Formula, Symmetry, Case, Method, Remark, Result, experiment
Ag2CuTaTe4, P-42m, -, r2SCAN, -, volume 30.8 Å³ per atom, -
Fr2AgAuCl6 (100), "I4/mmm, #139", 14.5 Å film, PBEsol, -, ionization energy 6.14 eV, -
Pd2AlS3, Cm, -, r2SCAN, -, formation energy -0.69 eV per atom, -
A15 Nb3Ir, -, "Li atom occupying a Nb lattice site, 1 in 24", rev-vdW-DF2, -, density of states within about 0.4 eV of the Fermi level 0.742 states/eV per atom, -
B2 RhZn (110), -, 14.7 Å film, r²SCAN+SOC, "doubtful: the k-mesh, or the interpolation on it, may be too coarse", density of states within about 0.2 eV of the Fermi level 0.668 states/eV per atom, -
La2GeI2, "P-3m1, #164", "sheet, 1 layer", r²SCAN+D3(BJ), -, ionization energy 5.07 eV, -
GaB5P6, "P3m1, #156", -, HSE06, -, bulk modulus 149 GPa, -
strontium carbonate, "P21/m, #11", -, HSE06, -, shortest distance between two atoms 1.284 Å, -
HfZrTiVTe8, "Cm, #8", -, HSE06+D3(BJ), -, magnetic moment 0.14 μB per atom, -
Zr3PtN, "Cmcm, #63", "neutral Zr vacancy defect (14-fold site), 30-atom cell", r2SCAN, -, largest shift of a host atom 0.175 Å, -
CuNiO2, C2/m, "(100) surface, 9.7 Å film", TASK, doubtful, work function 4.15 eV, -
BaSr3Zr4O12, "Pm, #6", -, PBEsol, -, computed widest gap near the Fermi level 3.598 eV; computed gap between filled and empty levels 3.598 eV, -
Ta4Mo2RuCo, "R-3m, #166", "Ti atom occupying a Mo lattice site, 1 in 8", PBEsol, -, density of states within about 0.4 eV of the Fermi level 0.602 states/eV per atom; spin polarisation near the Fermi level 19.58 %; net spin moment of the cell 3.976 μB; largest spin moment on one atom 0.956 μB, -
Cd3SnSe4, "P4/mmm, #123", "neutral Sn on the Cd site (site 2 of 2), 32-atom cell, from the pure elements", r²SCAN+rVV10, doubtful: it includes the strain energy of another functional's geometry, formation energy 0.49 eV, -
Ti4MoBi, "C2/m, #12", "Sb atom occupying a Bi lattice site, 1 in 6", PBEsol, -, substitution energy -0.90 eV, -
La4Co2PdAuC2, "I4/mmm, #139", -, TPSS, -, density of states within about 0.4 eV of the Fermi level 0.583 states/eV per atom, -
MgPd4Sn2, R-3m, "(0001) surface, 7.2 Å film", r²SCAN+SOC, -, surface energy 0.72 J/m², -
Zr4N5 (001), "C2/m, #12", 6.8 Å film, rMS-RPBEl, -, work function 3.33 eV, -
CrPO5, -, "S substituting for P in a sheet, 1 in 4", mBEEF, -, net spin moment of the cell 5 μB; largest spin moment on one atom 1.372 μB, -
WMnFe4, F-43m, -, PBEsol+DMFT, -, largest lasting moment of a d shell in the paramagnet 3.390 μB; largest instantaneous moment of a d shell 3.597 μB, -
Sc4SbS3, "P63/mmc, #194", "Pb atom occupying a Sb lattice site, 1 in 6", LDA, -, density of states within about 0.4 eV of the Fermi level 0.534 states/eV per atom, -
tetragonal BaO2, I4/mmm, -, PBEsol, -, lattice constant a 3.774 Å, "a = 3.816, c = 6.851 Å (C11, tetragonal)"
MnAl2Si, "P63/mmc, #194", "Fe atom occupying an Al lattice site, 1 in 16", r2SCAN, doubtful, density of states within about 0.4 eV of the Fermi level 0.432 states/eV per atom; spin polarisation near the Fermi level -10.64 %; net spin moment of the cell 5.114 μB; largest spin moment on one atom 2.716 μB, -
K2NaI3 (100), "Immm, #71", 9.5 Å film, PBEsol+D3(BJ), -, computed band gap 3.22 eV, -